La₄Zn₄Mg₃In (Pm); r2SCAN; d_avg (Mg site to first-shell neighbours) 3.179 angstrom